SiO2 on Si(001) (model 3), regular Si-Si bond with added H (charge 0; spin moment 1 μB; 0.5 Å into the Si from the interface; nearest its centre are Si at 0.7 Å, O at 1.3 Å and O at 1.9 Å) in a stack by PBEsol on HSE06 geometries (remark: atoms' shifts narrowly missed their lab check; one small model of the interface; the passivant doesn't stay bonded at the defect; the named bond stays whole, and another breaks) -> defect-induced initial-state ΔE_B(Si 2p) for one atom at a distance of 4.4 Å from the defect center 0.00 eV, initial-state contribution to the defect-induced Si 2p binding-energy shift ΔE_B, averaged over 2 atoms at a distance of 4.5 Å from the defect center 0.04 eV, initial-state contribution to the defect-induced O 1s binding-energy shift ΔE_B, averaged over 2 atoms at a distance of 5.2 Å from the defect center 0.01 eV, defect-induced initial-state ΔE_B(O 1s) for one atom at a distance of 5.4 Å from the defect center -0.19 eV, defect-induced initial-state ΔE_B(Si 2p) for one atom at a distance of 6.0 Å from the defect center 0.12 eV, defect-induced initial-state ΔE_B(O 1s) for one atom at a distance of 6.2 Å from the defect center 0.20 eV